First-principles data

## rutile tin dioxide (P4_2/mnm, No. 136), tin-site aluminum neighboring tin-site gallium, charge -1, spin 1/2, about Cs symmetry, nucleus: Sn with 6 O at 2.06 to 2.10 Å, 3.69 Å from the atom with the most spin
PBEsol on HSE06 geometries results
spin density integrated over the atom's Voronoi cell: -0.001 electrons